{"compound": "Ag1 Na2 Se4 V1", "space_group": "#121", "method": "GGA-PBEsol", "electron effective mass [m_e]": 1.26}
{"compound": "Ag2 Au1 Rb1 S2", "space_group": "#15", "method": "GGA-PBEsol", "electron effective mass [m_e]": 0.42}
{"compound": "Ag1 K1 O2", "space_group": "#47", "system": "-1% biaxial strain in the (001) plane", "method": "r²SCAN", "electron effective mass [m_e]": 0.76}
{"compound": "Ba4 O9 Ta2", "space_group": "#176", "system": "at 12 GPa", "method": "GGA-PBEsol", "remark": "doubtful", "electron effective mass [m_e]": 1.06}
{"compound": "ilmenite-type magnesium metagermanate", "system": "-0.5% uniaxial strain along [0001]", "method": "HSE", "electron effective mass [m_e]": 0.35}
{"compound": "As3 Na2 Pb4 Rb2 Sb1", "space_group": "#8", "method": "GGA-PBEsol", "remark": "doubtful: the gap is so narrow that the bands may be inverted", "electron effective mass [m_e]": 0.24}
{"compound": "Be1 Na1 Sb1", "space_group": "#129", "system": "on the lattice of NaBeAs", "method": "HSE", "remark": "doubtful: two programs disagree under PBEsol", "electron effective mass [m_e]": 0.43}
{"compound": "Cr1 Fr1 Te2", "space_group": "#166", "method": "GGA-PBEsol", "electron effective mass [m_e]": 0.21}